DFT results

Calculations on AsP2Ta3 (space group P-6m2, no. 187) with mBEEF yield a density of states within about 0.2 eV of the Fermi level of 0.160 states/eV per atom. With r2SCAN, we obtain for vanadium on the Mo site in A15 GeMo3 (1 in 24) a lattice constant a of 4.926 Å, a mean distance from the doped site to its 14 nearest neighbours of 2.846 Å and a change in volume per atom of -0.542 %. With r2SCAN, we obtain for the (100) surface of Rb2KTcO4 (space group I-4) (6.3 Å film) a surface energy of 0.3 J/m². Calculations on a neutral Co-on-La antisite in BCoLaRh2 (space group P4/mmm, no. 123) (30-atom cell, from the pure elements) with HSE06 (remark: doubtful: it includes the strain energy of another functional's geometry) yield a formation energy of 1.7 eV. Calculations on AsAuBiPdSr (space group P4/nmm, no. 129) with PBEsol yield a density of states within about 0.4 eV of the Fermi level of 0.416 states/eV per atom. With LDA, we obtain for the (100) surface of ScIrGa (space group Pnma) (12.6 Å film) a work function of 3.0 eV. With MACE-MPA-0 (machine-learned potential), we obtain for AlCs4Ga3H8 (space group Cm, no. 8) a highest zone-centre vibration of the computed cell of 1541 cm⁻¹ and an energy of mixing from CsAlH2 and CsGaH2 in the Cmcm structure of -0.854 meV/atom. With r2SCAN+rVV10, we obtain for a 2D sheet of vanadium(III) oxychloride (space group Pmmn, no. 59) (2 layers) an electron affinity of 5.6 eV. Calculations on BaPd2Sb2 (space group P4/nmm, no. 129) with r2SCAN yield a volume of 25 Å³ per atom. Calculations on Nb substituting for Hf in Sc3HfPd4 (space group R-3m) (1 in 4) with OFR2 (remark: doubtful: it includes the strain energy of another functional's geometry) yield a substitution energy of 1.5 eV. With PET-OMat-S (machine-learned potential), we obtain for the (1 1 0) face of HfIr2Mn (space group Fm-3m, no. 225) (4.4 Å film) a surface energy of 1.7 J/m². With PBEsol, we obtain for vanadium on the Fe site in CaFeGaO4 (space group Cmcm, no. 63) (1 in 6) (remark: doubtful: the moment doesn't fit the electron count, so bands are partly filled on this k-mesh) a net spin moment of the cell of 3.836 μB and a largest spin moment on one atom of 3.567 μB.